First-principles data

trigonal Al$_{3}$P$_{2}$As in No. 156 / MACE-MPA-0 (machine-learned potential) (remark: without LO-TO splitting) / highest-frequency Γ mode without LO–TO splitting 430 cm⁻¹
HfTa3C2As2 in P3m1 / MACE-MPA-0 (machine-learned potential) (remark: without LO-TO splitting) / highest-frequency Γ mode without LO–TO splitting 419 cm⁻¹
trigonal Ga$_{2}$AlSbAs$_{2}$ in No. 156 / PBEsol (remark: without LO-TO splitting) / highest-frequency Γ mode without LO–TO splitting 360 cm⁻¹
tetragonal BaFe$_{2}$HfO$_{6}$ in No. 123 / CHGNet 0.3.0 (machine-learned potential) (remark: without LO-TO splitting) / highest-frequency Γ mode without LO–TO splitting 650 cm⁻¹